compound, case, method, remark, gallium-71 quadrupolar coupling C_Q [MHz]
low-density a-InGaZnO4 model with ρ = 4.75 g·cm⁻³, "Ga atom (bonded to 4 O; 3.69 Å from the defect) at an O vacancy (charge +2; the missing O was bonded to 1 In and 2 Ga; nearest metals In at 2.5 Å, Ga at 2.6 Å, Ga at 2.8 Å, Zn at 3.3 Å and Zn at 3.3 Å)", HSE06 on r²SCAN geometries, "such values missed their lab check; a learned potential made the glass; the sign means little, as η is near 1", 12.2